Calculated properties

Crystal, Space group, System, experimental value, Theory, Remark, Result
Ga-Gd co-doped wurtzite AlN with 12.5% Ga and 12.5% Gd on the cation sites, -, "zero stress, one Al36Ga6Gd6N48 special quasirandom structure (SQS)", -, r2SCAN+rVV10, not checked against measurements, a-axis lattice constant 3.203 Å; cell parameter c 5.109 Å
B2 LuZn, -, -, "a = 3.491 Å (CsCl type, 298 K)", RPBE, -, cell parameter a 3.536 Å
rutile TiO2 with 2 Dy for Ti and 1 O vacancy in 16 formula units, -, "lowest arrangement found, stress-free, space group P1, the ideal rutile cell's axes a ≤ b", -, LDA, not checked against measurements; the rutile cell is partly reconstructed; the rutile cell can't hold a distortion that may lower it, "a-axis lattice constant 4.586 Å; b lattice parameter 4.607 Å; unit-cell edge length c 3.014 Å; V/f.u. 31.81 Å^3; maximum absolute deviation of the lattice angles α, β, γ from 90° 2.8 degrees"
rutile TiO2 with 2 W for Ti and 1 Ti vacancy in 8 formula units, -, "lowest arrangement found, stress-free, space group C2/m, the ideal rutile cell's axes a ≤ b", -, LDA, not checked against measurements, "a-axis lattice constant 4.603 Å; b lattice parameter 4.603 Å; unit-cell edge length c 2.925 Å; V/f.u. 30.98 Å^3; maximum absolute deviation of the lattice angles α, β, γ from 90° 0.5 degrees"
AlN in the sodium chloride structure with Ti occupying 4.17% of the cation positions and C occupying 4.17% of the anion positions, -, "zero stress, one Al46Ti2C2N46 special quasirandom structure (SQS)", -, LDA, not checked against measurements, a-axis lattice constant 4.029 Å
ZrO2 in space group Pca2₁ (No. 29), -, +2% biaxial strain in the (101) plane of the film, -, r²SCAN, not checked against measurements, a-axis lattice constant 5.299 Å; unit-cell parameter b 5.173 Å; cell parameter c 5.103 Å
Zn-Hf co-doped wurtzite Al0.67Sc0.33N with 8.33% Zn and 8.33% Hf on the cation sites, -, "zero stress, one Al24Sc16Hf4Zn4N48 special quasirandom structure (SQS)", -, r2SCAN+rVV10, not checked against measurements, a-axis lattice constant 3.334 Å; cell parameter c 4.965 Å
"layered hexagonal GaN alloyed with Gd (8.33% of the cation sublattice), flat layers imposed", -, "wz (0001) in-plane lattice, ε_∥ = +1%, 1 SQS, Ga44Gd4N48", -, GGA-PBEsol, not checked against measurements, a-axis lattice constant 3.272 Å; cell parameter c 5.016 Å
rutile TiO2 with 2 Y for Ti and 1 O vacancy in 8 formula units, -, "lowest arrangement found, (101) film clamped to the lattice of SnO2, space group P1, the ideal rutile cell's axes", -, GGA-PBEsol, not checked against measurements, "a-axis lattice constant 4.793 Å; b lattice parameter 4.779 Å; unit-cell edge length c 3.120 Å; V/f.u. 35.52 Å^3; maximum absolute deviation of the lattice angles α, β, γ from 90° 6.3 degrees"
"layered hexagonal Ga0.75Sc0.25N alloyed with Gd (2.08% of the cation sublattice), flat layers imposed", -, "zero stress, one Ga35Sc12GdN48 special quasirandom structure (SQS)", -, GGA-PBEsol, not checked against measurements, a-axis lattice constant 3.434 Å; cell parameter c 4.575 Å
polar o-phase (Pca21) ZrO2 containing uncompensated O vacancies at a site concentration of 3.12%, -, unstrained Zr32O62 supercell, -, r2SCAN+rVV10, not checked against measurements, a-axis lattice constant 5.269 Å; unit-cell parameter b 5.063 Å; cell parameter c 5.064 Å
vacancy-compensated Ti-doped zinc-blende Al0.67Sc0.33N (Ti on 6.25% and vacancies on 2.08% of cation sites), -, "zero stress, one Al28Sc16Ti3N48 special quasirandom structure (SQS)", -, GGA-PBEsol, not checked against measurements, a-axis lattice constant 4.553 Å
planar-constrained layered hexagonal phase of Al0.67Sc0.33N with 2.08% of the cations replaced by Mg and 2.08% of the anions by O, -, "zero stress, one Al31Sc16MgN47O special quasirandom structure (SQS)", -, r²SCAN, not checked against measurements, a-axis lattice constant 3.437 Å; cell parameter c 4.291 Å
Ru2Al3, I4/mmm, Os2Al3-type structure, -, r²SCAN, -, cell parameter a 3.076 Å; cell parameter along the c axis 14.265 Å
zinc blende ZnO with Be on 16.7% of the cation sites, -, "stress-free, one quasi-random Zn40Be8O48 cell", -, LDA, not checked against measurements, a-axis lattice constant 4.362 Å
"layered hexagonal Al0.75Sc0.25N alloyed with Y (8.33% of the cation sublattice), flat layers imposed", -, "wz (0001) in-plane lattice, ε_∥ = +3%, 1 SQS, Al32Sc12Y4N48", -, GGA-PBEsol, not checked against measurements, a-axis lattice constant 3.388 Å; cell parameter c 4.407 Å